Simulation summary

Formula; Symmetry; Theory; Result
Rh₃Ir; No. 123; r2SCAN; "spectral width of the indefinite-permittivity range 0.00 eV; interband ε2 averaged over 800–2500 nm 63"
IrCu₄Zn₄; No. 139; r2SCAN; "NN Cu–Cu separation 2.50 Å; minimum copper–zinc bond distance d_min 2.59 Å; minimum iridium–zinc bond distance d_min 2.63 Å"
Sr2GeSi2; C2/m; r2SCAN; "4d-projected local density of states at the Fermi level per eV per strontium atom 0.34; 4s-projected local density of states at the Fermi level per eV per germanium atom 0.075; 4p-projected local density of states at the Fermi level per eV per germanium atom 0.24; 3p-projected local density of states at the Fermi level per eV per silicon atom 0.38"
La₃Co₇Zn₂; No. 166; r2SCAN; "shear modulus μ 23.2 GPa; modulus of elasticity 64.2 GPa; negative ratio of transverse to axial strain 0.38; ρ_calc 8.08 g/cm^3; B 89.3 GPa; universal anisotropy index A^U 3.5"